DFT results

When the reaction Si-H* + MoOCl4 → Si-(MoOCl4·H)* on (101) surface of α-cristobalite SiO2 with 4.9 Si–H bonds per nm² (surface cell area 1.63 nm²) is calculated with r²SCAN+rVV10, the bond distance of the new H-Mo bond in the final state is 1.65 angstrom and the bond distance of the new O-Si bond in the final state is 1.66 angstrom.